Calculated properties

HSE06 gives a substitutional germanium impurity at the phosphorus site in ordered InAs0.25P0.75 (space group P-43m) (an ordered alloy) a d_min(Ge–In), q = 0 of 2.59 Å and a Ge displacement from the ideal lattice site, charge state 0 of 0.07 Å.